First-principles data

The (105) surface of La5Ag4Zn [P4/mmm] (ending in La5Ag4Zn over La5Ag4Zn) was studied in r²SCAN, where its isotropic part of the surface stress tensor (positive for tension) equals 0.8 N/m.
Within r2SCAN+rVV10, the (10-17) BiSiSe3 surface [R-3] (Se-terminated, with Se (out of SiSe), Si (out of SiSe), BiSe and Se beneath, from the bulk band edges) is found to have an electron affinity (EA) of 4.27 eV.